Simulation summary

Q: What does rev-vdW-DF2 give for Ga1 In1 S2 [Cm, monoclinic]?
A: The calculated smallest valence-to-conduction band gap at the same k-point is 1.636 eV.